Calculated properties

## Y4Cd4AlGa3 [Imm2]
PET-OMat-S (machine-learned potential) results
remark: doubtful: the cell and its end members may not have kept one structure
formation energy referenced to the P63/mmc phases of YCdAl and YCdGa: -1.127 meV atom⁻¹